HfO2 (space group Pca21), Zr(Hf)–C(O) complex, charge -1, spin 1/2, on the O site with 4 Hf at a mean 2.18 Å, about C1 symmetry, nucleus: O with 3 Hf at 2.08 to 2.12 Å, 4.26 Å from the atom with the most spin | r2SCAN on HSE06 geometries (remark: this charge is never the stable one; the electron may be partly the host's own) | ¹⁷O nuclear quadrupole coupling e²Qq/h 1.73 MHz | spin-up minus spin-down electron count in the atom's Voronoi cell 0.018 electrons